ωB97M-V//ωB97X-D3(BJ) gives gaseous CF3CFI (remark: not checked against measurements) an adiabatic electron affinity of 2.27 eV.
ωB97M-V//ωB97X-D3(BJ) predicts that gaseous SiH2(nBu) (name: butyldihydridosilicon) has an adiabatic electron affinity of 1.32 eV.